DFT results

PBEsol ΔSCF on r²SCAN+rVV10 geometries gives a C atom (bonded to 2 O and C) of intact adsorbed EtCOOH on dehydrated a-SiO2 surface carrying free OH groups (1.4 per nm²) alongside strained, exposed Si atoms (surface concentration Γ = 0.69 nm⁻²) (remark: not checked against measurements; one small patch, and a learned potential made the glass; the surface is metastable, as it has a lower form; at best metastable, as a reacted form is lower; less sure, as electrons probably drifted into a level that the hole pulls down) a core-level C 1s binding-energy shift (relative to C bonded to 2 O and C in gaseous EtCOOH) of 0.76 eV. PBEsol ΔSCF on r²SCAN+rVV10 geometries predicts that a C atom (in C2H3O2; bonded to 2 O and C) of reacted acetic acid (split into C2H3O2 (on Hf) and H (on O)) on amorphous HfO2 surface with F at an areal density of 6.7 atoms/nm² (surface concentration Γ = 0.84 nm⁻²) (remark: not checked against measurements; one small patch, and a learned potential made the glass; the surface is metastable, as it has a lower form; other products may be lower; less sure, as electrons probably drifted into a level that the hole pulls down) has a core-level C 1s binding-energy shift (relative to C bonded to 2 O and C in gaseous AcOH) of -0.61 eV.